bismuth oxyselenide (101) [I4/mmm]/calcium fluoride (111) [Fm-3m] by r2SCAN+rVV10 -> work of interfacial separation 0.252 J m-2, minimum atom–atom distance between film and substrate 2.69 Å, interface dipole 0.156 eV
vanadium nitride (100) [Fm-3m]/boron nitride (100) [F-43m] by r2SCAN+rVV10 (remark: this method failed a lab check: work of separation) -> work of interfacial separation 1.50 J m-2
In0.6875Ga0.3125As/InAs0.4375P0.5625 on InP(001) by HSE06 + spin-orbit coupling -> CBO (InAs0.4375P0.5625 − In0.6875Ga0.3125As) 0.207 eV, VBO (In0.6875Ga0.3125As − InAs0.4375P0.5625) 0.212 eV, computed energy gap of In0.6875Ga0.3125As 0.477 eV, computed energy gap of InAs0.4375P0.5625 0.896 eV
Pmn21 AgCd2GaS4(110) on P63/mmc WS2(0001) by r2SCAN+rVV10 -> work of interfacial separation 0.247 J m-2, minimum atom–atom distance between film and substrate 3.10 Å, interface dipole 0.127 eV
P-3m1 PtSe2(0001) on Fddd TiSi2(010) by r2SCAN+rVV10 -> work of interfacial separation 0.742 J m-2, minimum atom–atom distance between film and substrate 2.48 Å, contact potential difference Φ(PtSe2) − Φ(TiSi2) 0.573 eV
Y4C5 (Pbam) by r2SCAN+rVV10 -> adhesion energy per unit area on MgO(001) at the r²SCAN+rVV10 level 0.58 J m-2
ruthenium silicide (Ru2Si) (#62) by r²SCAN -> magnetic moment per atom 0.00 μB per atom
GeSi7 (#215) by HSE06 -> HSE06 Fermi surface complexity factor for electrons 0.8, minimum eigenvalue of the electron effective mass tensor at the HSE06 level 0.43 m_e, largest principal electron effective mass (HSE06) 0.43 m_e, smallest HSE06-calculated vertical energy difference between the electron band and the next band near the CB edge 0.28 eV, assured Nv*K* for electrons (HSE06) 0.8, assured DOS mass md* for electrons from HSE06 0.36 m_e
barium nickelate (11-20) [P6_3/mmc] on aluminum nitride (10-10) [P6_3mc], fit 2 by r2SCAN+rVV10 with HSE06 band edges -> VBO (BaNiO3 − AlN) -0.497 eV, CBO (BaNiO3 − AlN) -2.94 eV
cobalt monogermanide (100) [C2/m]/gold (110) [Fm-3m] by r2SCAN+rVV10 -> work of interfacial separation 2.51 J m-2, minimum atom–atom distance between film and substrate 2.49 Å, contact potential difference Φ(CoGe) − Φ(Au) -0.393 eV
aluminum (111)/zirconium trisulfide monolayer junction by r2SCAN+rVV10 with HSE06 band edges (remark: this method failed a lab check: a barrier's change between two contacts, against spectra) -> Schottky barrier Φn 0.0777 eV, Schottky barrier Φp 1.95 eV
selenium (10-10) [P3_121]/InGaN2 (010) [Pmc2_1] [wurtzite (10-10)] by r2SCAN+rVV10 -> work of interfacial separation 1.09 J m-2, minimum atom–atom distance between film and substrate 1.88 Å, interface dipole 0.675 eV
cadmium beryllium sulfide (CdBeS2) (#33) by HSE06 with spin-orbit coupling where it matters, averaged at 300 K, over all directions -> avg. mh* at the HSE06 level 1.02 m_e
Ti3Ge2 (P4/mbm) by r²SCAN (remark: the magnetic order is undecided) -> largest site-resolved magnetic moment 0.37 Bohr magnetons, saturation magnetic polarisation Js 0.00 T, magnitude of the spin polarisation P at the Fermi energy 0.00 %, energy of the lowest non-ferromagnetic order relative to the ferromagnetic state -3 meV per magnetic atom
BaMg2Sb2 (0001) [P-3m1]/antimony telluride (0001) [R-3m], fit 2 by r2SCAN+rVV10 -> work of interfacial separation 0.396 J m-2, minimum atom–atom distance between film and substrate 2.92 Å, interface dipole -0.0859 eV
stack of two CrCuP2S6 monolayers by r2SCAN+rVV10 (remark: this method failed a lab check: normal stiffness) -> interlayer normal stiffness 54.3 GPa/nm
Fm-3m Au(110) on Ia-3 La2O3(110) by r2SCAN+rVV10 (remark: this method failed a lab check: work of separation) -> work of interfacial separation 1.13 J m-2
KPrTe2 (10-14) [R-3m] on gallium oxide (10-11) [R-3c] by r2SCAN+rVV10 with HSE06 band edges (remark: 4f levels left out) -> VBO (KPrTe2 − Ga2O3) 3.32 eV, CBO (KPrTe2 − Ga2O3) 0.288 eV
nickel tantalum oxide (NiTaO4) (#109) by r²SCAN -> largest site-resolved magnetic moment 0.97 Bohr magnetons, saturation magnetic polarisation Js 0.18 T, energy of the lowest non-ferromagnetic order relative to the ferromagnetic state 28 meV per magnetic atom
MoSTe on BiOI by r2SCAN+rVV10 with HSE06 band edges (remark: unreliable, as it has next to no gap) -> CBO (MoSTe − BiOI) 1.29 eV
thorium (100) [Fm-3m]/copper (100) [Fm-3m] by r2SCAN+rVV10 -> work of interfacial separation 2.93 J m-2, minimum atom–atom distance between film and substrate 3.00 Å, contact potential difference Φ(Th) − Φ(Cu) -1.13 eV
Sr-terminated orthorhombic perovskite-structured strontium zirconate (101)/barium (110) interface by r2SCAN+rVV10 -> separation between the metal and substrate slabs 2.62 Å
zirconia (100) (polar orthorhombic hafnia type)/tantalum (110) interface by r2SCAN+rVV10 (remark: this method failed a lab check: a work of adhesion's change between two substrates) -> work of separation (WoS) 2.67 J m-2, work of adhesion (limited to the metal's work of cohesion) 2.67 J m-2, Young–Dupré contact angle 93.8 deg
gallium arsenide/gallium phosphide, (001) orientation, at the in-plane lattice constant of GaAs0.75P0.25 by HSE06 + spin-orbit coupling -> CBO (GaP − GaAs) 0.00223 eV, VBO (GaAs − GaP) 0.392 eV, computed energy gap of GaAs 1.36 eV, computed energy gap of GaP 1.76 eV